Computed values

crystal	space group	case	theory	cell volume per atom [Å³ per atom]
orthorhombic ordered Sn0.5Ge0.25Si0.25	Pmm2	-	LDA	26.4
trigonal MoHfN2	P-3m1	P-3m1 order with 25% unlike pairs	PBEsol	10.7